First-principles data

Calculations on tricarbonyl(trimethylenemethane)ruthenium adsorbed on amorphous SiO2 with 4.1 Si-CH3 per nm² (1.45 nm² cell, gas at 10 Pa) with transition-state theory on optB88-vdW//r2SCAN+rVV10 (remark: not checked against measurements; one patch of a glass that a learned potential made; the slab may have a lower form) yield a log10 of the fractional coverage of physisorbed or chemisorbed intact molecules in equilibrium with the gas at 250 °C, not counting reactions of -6.8.
Calculations on MoO2Cl2 adsorbed on a full inhibitor layer of tris(dimethylamino)(methyl)silane (bound by SiMe(NMe2)3 + H* → SiC5H15N2* + C2H7N; 1.8 per nm²) on a-Al2O3 slab with 7.2 surface OH per nm² (at a gas pressure of 10 Pa, in a 1.11 nm² simulation cell) with transition-state theory on optB88-vdW//r2SCAN+rVV10 (remark: not checked against measurements; one patch of a glass that a learned potential made; the slab has a lower form; with estimated vibrations) yield a log10 of the fractional coverage of physisorbed or chemisorbed intact molecules in equilibrium with the gas at 400 °C, not counting reactions of -4.6.
Calculations on bis(ethylbenzene)molybdenum adsorbed on bare Ru(0001) surface (at a gas pressure of 10 Pa, in a 1.01 nm² simulation cell) with transition-state theory on r2SCAN+rVV10 (remark: a structure isn't fully relaxed; crowded by its periodic images; the adsorbed molecule has a nearly broken bond) yield a log10 of the fractional coverage of physisorbed or chemisorbed intact molecules in equilibrium with the gas at 250 °C, not counting reactions of 0.0.
With transition-state theory on r2SCAN+rVV10, we obtain for (cyclopentadienyl)tris(dimethylamido)hafnium adsorbed on a full inhibitor layer of trimethoxy(propyl)silane (bound by Si(nPr)(OMe)3 + H* → SiC5H13O2* + CH4O; 2.5 per nm²) on amorphous HfO2 with 6.7 OH per nm² (1.19 nm² cell, gas at 10 Pa) (remark: not checked against measurements; one patch of a glass that a learned potential made; with estimated vibrations) a log10 of the fractional coverage of physisorbed or chemisorbed intact molecules in equilibrium with the gas at 250 °C, not counting reactions of -9.2.
With transition-state theory on rev-vdW-DF2//r2SCAN+rVV10, we obtain for bis(cyclopentadienyl)dimethylhafnium adsorbed on a full inhibitor layer of aniline (bound by aniline → C6H6N* + ½ H2; 2.0 per nm²) on bare W(110) surface (at a gas pressure of 10 Pa, in a 1.48 nm² simulation cell) (remark: not checked against measurements; with estimated vibrations) a log10 of the fractional coverage of physisorbed or chemisorbed intact molecules in equilibrium with the gas at 250 °C, not counting reactions of -6.8.
With transition-state theory on optB88-vdW//r2SCAN+rVV10, we obtain for H2 adsorbed on amorphous Si3N4 with 4.3 NH2 and 4.3 NH per nm², carrying the product of N-H* + MoCl5 → N-MoCl4* + HCl (1.16 nm² cell, gas at 10 Pa) (remark: not checked against measurements; one patch of a glass that a learned potential made; the precursor's own reaction is doubtful; the slab has a lower form) a log10 of the fractional coverage of physisorbed or chemisorbed intact molecules in equilibrium with the gas at 250 °C, not counting reactions of -7.2.
With transition-state theory on r2SCAN+rVV10, we obtain for HfCl4 adsorbed on a full inhibitor layer of butanal (bound by butanal → C4H7O* + ½ H2; 5.6 per nm²), less one molecule per cell, on bare TiN(100) (1.78 nm² cell, gas at 10 Pa) (remark: not checked against measurements; it binds more strongly between the inhibitors; with estimated vibrations) a log10 of the fractional coverage of physisorbed or chemisorbed intact molecules in equilibrium with the gas at 250 °C, not counting reactions of -9.2.